At the BEEF-vdW on rev-vdW-DF2 geometries level, an ordered monolayer of the phosphonic acid C8H19O3P (R-PO(OH)2 → RPO3H* + ½ H2, R = octyl) on clean Cu(100) (areal density 5.26 nm⁻², 2-molecule supercell) (remark: this kind of calculation missed its lab check; such changes were mostly too negative; a proton has passed between the heads, so the equation gives their average form) shows an overlayer-induced change in work function ΔW of -0.71 eV.